Computed values

At the GGA-PBEsol level, the (010) face of lanthanum gold germanide LaAu₃Ge (Cm) (t_film = 9.7 Å) shows a work function of 4.13 eV.
At the GGA-PBEsol level, the calcium cobalt oxide Ca₃Co₂O₆ (R-3c) shows a DOS within ~0.4 eV of E_F of 0.465 states/eV per atom, an electron spin polarization in an energy window around E_F of -65.27 % and a largest on-site spin moment of 2.708 μB. When it is measured, the ordered moment is 5.3 μB (for Co, CoII site, long-period incommensurate structure, moments along c, neutron diffraction).
According to HSEsol, the (110) face of Ti-Ni compound Ti₃Ni₂ (P4/mmm) (t_film = 8.4 Å) (remark: doubtful: it includes the strain energy of another functional's geometry) has a surface energy of 1.72 J/m^2.
At the GGA-PBEsol level, a neutral titanium vacancy (site 3 of 4) in titanium zinc antimonide Ti₈ZnSb₂ (P-1) (pure-element reservoirs, 33-atom supercell) (remark: doubtful: it relaxed to a cell whose proportions differ from the given one's by over 8%) shows a defect formation enthalpy ΔH_f of 1.50 eV.
At the MACE-MPA-0 (machine-learned potential) level, a neutral zirconium vacancy (site 3 of 3) in Zr₈CO₃ (C2/m) (pure-element reservoirs, 36-atom supercell) shows a defect formation enthalpy ΔH_f of 2.91 eV.
At the r²SCAN+SOC level, a neutral C interstitial in Ti3Ta3C4Si2 (P-3m1) (48-atom cell, from the pure elements) (remark: doubtful: it includes the strain energy of another functional's geometry) shows a defect formation enthalpy ΔH_f of 0.32 eV.
At the PET-OMat-S (machine-learned potential) level, a neutral silicon-on-germanium antisite (site 5 of 7) in ordered Ge₀.₈₇₅Si₀.₁₂₅ (P2₁/m) (Ge-rich limit, 64-atom supercell) shows a defect formation enthalpy ΔH_f of -0.03 eV.
According to GGA-PBEsol, the beryllium lead antimonide BePbSb₂ (I-42d) has a DOS within ~0.4 eV of E_F of 0.192 states/eV per atom.
At the r²SCAN level, tin at the yttrium position in M'-YTaO₄ (substituted fraction x = 1/4) shows a ΔE_sub of 7.59 eV.
At the r²SCAN+D3(BJ) level, a sheet of Sc2O2ClBr (remark: doubtful) shows a valence band maximum below the vacuum level of 7.74 eV.
At the DFT-LDA level, In₅NP₃As (Cm) (remark: doubtful: it includes the strain energy of another functional's geometry) shows a formation energy of -0.14 eV per atom.
At the rVV10 level, a neutral selenium vacancy (site 1 of 3) in ordered Hf₀.₅Zr₀.₅Se₁.₅Te₀.₅ (P-3m1) (cell size N_atoms = 36) shows a DOS within ~0.4 eV of E_F of 0.391 states/eV per atom.
At the r²SCAN level, the (100) face of rubidium nickel bromide Rb₂NiBr₅ (I4mm) (t_film = 14.9 Å) shows a valence band maximum below the vacuum level of 6.46 eV.
At the r²SCAN+SOC level, the (11-20) face of molybdenum aluminum carbide Mo₂AlC (R3m) (t_film = 7.5 Å) shows a work function of 3.97 eV.
At the r²SCAN level, a neutral Bi vacancy in YIrBi (P31m) (27-atom cell) shows a maximum change in position of a host atom of 0.211 Å.
At the MS-PBEl level, ruthenium at the indium position (site 4 of 4) in In₆P₅As (Pmm2) (substituted fraction x = 1/12) (remark: doubtful: the moment doesn't fit the electron count, so bands are partly filled on this k-mesh) shows a total spin magnetic moment of the cell of 0.889 μB and a largest on-site spin moment of 0.443 μB.
According to rVV10, phosphorus at the sulfur position (site 6 of 8) in hafnium titanium tin sulfide HfTi₂SnS₈ (P3m1) (substituted fraction x = 1/24) (remark: doubtful) has a ΔE_sub of 2.11 eV.
At the GGA-PBEsol level, the (010) face of manganese aluminum boride MnAlB (C2/m) (t_film = 8.7 Å) shows a DOS within ~0.2 eV of E_F of 0.532 states/eV per atom, an electron spin polarization in an energy window around E_F of -18.92 % and a largest on-site spin moment of 1.917 μB.
According to HSE, B1 NpTe(110) surface (t_film = 10.8 Å) (remark: doubtful: it includes the strain energy of another functional's geometry) has a surface energy of -0.30 J/m^2.
At the HSE level, ordered TiNiGe₀.₅Si₀.₅ (Pmc2₁) shows a computed band gap of 0.00 eV.
At the GGA-PBEsol level, ScIrCoGa (F-43m) shows a second-order elastic constant C44 of 101.5 GPa, a Poisson's ratio ν_H in the Hill approximation of 0.299, an aggregate compressional wave velocity V_P of 5.280 km/s, an isotropic aggregate V_S of 2.825 km/s and an elastic Debye temperature θ_D of 390.7 K.
According to rev-vdW-DF2, the (100) surface of Pd4Au3Sn (I4/mmm) (4.2 Å film) (remark: doubtful: it includes the strain energy of another functional's geometry) has a surface energy of 1.37 J/m^2.
At the BLYP level, the scandium lead germanide Sc₄Pb₅Ge₃ (Cm) shows a DOS within ~0.4 eV of E_F of 0.556 states/eV per atom.
At the vdW-DF2 level, the (100) surface of Zn5S4Se (I-4m2) (7.7 Å film) shows a computed smallest direct gap of 2.037 eV.